When Be$_{4}$Hg$_{3}$S$_{6}$Se [R3m] is calculated with HSE, the computed minimum direct energy gap is 1.260 eV.
We ran HSE06+D3(BJ) on C$_{6}$H$_{2}$Br$_{2}$N$_{2}$O [P2$_{1}$2$_{1}$2$_{1}$] (pressure: 1 GPa) and found that its computed minimum direct energy gap is 2.761 eV.
We ran GLLB-SC on CBr$_{3}$F [Pnma] (pressure: 4.5 GPa) and found that its computed minimum direct energy gap is 4.992 eV.
When C$_{6}$H$_{10}$N$_{2}$O$_{4}$ [Ibam] (pressure: 6 GPa) is calculated with HSE06+D3, the computed minimum direct energy gap is 2.361 eV.
We ran GGA-PBEsol on Cs$_{2}$TlCl$_{3}$ [Immm] and found that its computed minimum direct energy gap is 3.973 eV.
We ran r²SCAN on Y$_{4}$N$_{2}$STe$_{2}$ [C2/m] and found that its computed minimum direct energy gap is 1.368 eV.
When Sr4N2HCl [R-3m] is calculated with MGGAC, the computed minimum direct energy gap is 2.334 eV.
We ran HSE on Hg$_{2}$Ge$_{2}$SeO [P2$_{1}$/m] and found that its computed minimum direct energy gap is 0.793 eV and its median optical transition energy is 2.292 eV.
We ran vdW-DF2 on BeHg$_{3}$S$_{4}$ [I$\bar{4}$2m] (remark: doubtful: the gap is so narrow that the bands may be crossed or inverted) and found that its computed minimum direct energy gap is 0.095 eV.
When y-Y$_{2}$Si$_{2}$O$_{7}$ (-0.5% equibiaxial strain in (010)) is calculated with HSE, the computed minimum direct energy gap is 7.218 eV.
We ran r²SCAN on Nb$_{2}$MoO$_{8}$ [C2/m] (using the V$_{2}$MoO$_{8}$ cell parameters) and found that its computed minimum direct energy gap is 1.056 eV.
We ran HSE06+D3 on C6H10Cl4N4Pt [P-1] (at 1.5 GPa) and found that its computed minimum direct energy gap is 4.008 eV.